Simulation summary

We ran TASK on r2SCAN+rVV10 geometries on a shorted MIM capacitor with a wurtzite Al0.67Sc0.33N(0001) dielectric and Pt(111) electrodes (8 cation planes thick, ordered alloy with zigzag chains of the rarer cation, fcc Pt strained to fit the film, abrupt single-domain model, with 1 N removed and 1 O added for each outermost cation at its top interface, polarized away from the top interface) (remark: the same calculation in HSE06 missed its lab check) and found that its electron SBH at the interface on the tail side of the polarization vector is 2.27 eV, its electron Schottky barrier height with polarization pointing toward the interface is 2.70 eV, its p-type Schottky barrier with polarisation pointing away from the interface is 1.76 eV and its EF − EV at the interface that the polarisation points towards is 1.33 eV.
We ran harmonic transition-state theory on r2SCAN+rVV10//rev-vdW-DF2 on the reaction Si2H6* → SiH3SiH2* + H* on Si-terminated NiSi2(111) precovered with 7.8 CO per nm² (slab cell with a surface area of 1.15 nm²) (remark: the same calculation in rev-vdW-DF2 missed its lab check on clean surfaces' barriers; the layer has a lower arrangement that the search missed; the surface itself rearranges; counts from the reactant's rearranged layer; the top may be too high, as its layer is in a higher form than the reactant's; the layer is metastable; any barrier to entering the layer is left out; only an estimate, as no saddle converged) and found that its log10 of the unblocked reaction probability per gas-surface encounter at 300 °C (no blocking by the layer) is -4.8.
We ran r²SCAN on one impact of a neutral 5 eV H atom on monolayer of WS2 (incident along the normal, on a line that passes 0.49 Å from S at the top and 1.42 Å from W 1.6 Å below the top, slab at 0 K, at the moment of the greatest force on the projectile) (remark: not checked against measurements; one trajectory, not a mean) and found that its potential energy U, with U = 0 for the slab at rest and the projectile infinitely far away is 3.53 eV.
When the gas-phase oxidative addition MoHCp(CO)2 + CH4 → MoH2(CH3)Cp(CO)2 is calculated with ωB97X-D3(BJ) (remark: the path may end in a higher isomer of the product), the separation in the product of the carbon and hydrogen atoms whose bond was cleaved is 3.61 Å, the BO_Mayer(C–H) of the broken bond in the product is 0.00, the product Mo-C bond length (bond formed by the reaction) is 2.25 Å, the Mo–C Mayer bond order in the product (new bond) is 0.97, the product Mo-H bond length (bond formed by the reaction) is 1.68 Å and the Mo–H Mayer bond order in the product (new bond) is 0.78.
We ran LDA on anatase TiO2 with 2 In for Ti and 1 W for Ti in 16 formula units (lowest arrangement found, stress-free, space group C2, the ideal anatase cell's axes a ≤ b) (remark: not checked against measurements; the cell is polar, so this may be a frozen ferroelectric's response; includes local shifts around the defects) and found that its ionic polarization P_ion (nominal charges) is 1.0 μC cm⁻².
We ran optB86b-vdW on r2SCAN geometries on Au on N's site in NbN (P-6m2) (remark: not checked against measurements) and found that its solution energy of Au relative to bulk Au and N2 is 10.89 eV.
We ran r2SCAN+rVV10 on initially clean Ru(10-10) after adsorption of 1.1 N atoms per nm² (0.92 nm² slab cell) (remark: r2SCAN+rVV10's magnetism here may be an artefact) and found that its N_broken (back bonds, per cell) is 0.
We ran ωB97M-V//ωB97X-D3(BJ) on the gas-phase dissociation WCl5(NMe3)⁻ → WCl4(NMe3) + Cl⁻ (remark: not checked against measurements) and found that its 0 K dissociation energy is 2.20 eV.
When Mo(i) in cristobalite-like germanium diselenide (I-42d, No. 122) is calculated with r2SCAN+rVV10 (remark: the spin is unsure; a lower state may be missing), the Mo local moment for q = +1 (PAW sphere) is 1.05 μB.
We ran HSE06 (partly with r2SCAN force constants) + T-matrix and Boltzmann transport on Sc on Ga's site in ZnInGaO4 (R3m) (ordered model, neutral, 1e20 defects/cm³) (remark: the same calculation in r2SCAN missed its lab check; the real, disordered material conducts heat much less well) and found that its average phonon-defect scattering rate at 1.5 THz due to the mass difference only is 0.061 ns⁻¹.
When P on Al's site in wurtzite AlN (P63mc) (net spin 1 μB at charge -3 and 0 μB at charge -4) is calculated with r²SCAN (remark: one charge is never the lowest (negative U); an unsure charge correction; one charge would lose its carrier to a band; such energies were too low in their lab check), the vertical defect-to-conduction-band transition energy, initial charge -4 is 0.72 eV and the vertical PL energy, valence band hole captured by the defect at q = -4 is 4.18 eV.
We ran RPBE-D3//r2SCAN+rVV10 on MoCl5 adsorbed on aminated monoclinic HfO2(001), with 3.8 bridging NH2 and 3.8 bridging OH per nm² (coverage 0.95 per nm², intact) (remark: not checked against measurements; partly dissociated, with a bond stretched by over 18%; the surface is metastable, as it has a lower form) and found that its ΔE_ads (negative means binding) is -1.37 eV.